Calculated properties

When MoN2V in P3m1 (ordered P3m1 structure with 19% unlike-atom pairs) is calculated with PET-MAD-S 1.6 (machine-learned potential), the energy per atom referenced to the P3m1-ordered phase with 12% unlike pairs is -6.841 meV per atom. When Mo4SSe5Te2 in P3m1 (P3m1 order with 4% unlike pairs) is calculated with PBEsol (remark: doubtful: it includes the strain energy of another functional's geometry), the energy per atom referenced to the P3m1-ordered phase with 12% unlike pairs is 1.169 meV per atom. We ran PBE+SOC on WMoN2 in P3m1 (P3m1 order with 6% unlike pairs) (remark: doubtful: it includes the strain energy of another functional's geometry) and found that its energy per atom referenced to the P3m1-ordered phase with 12% unlike pairs is 3.022 meV per atom.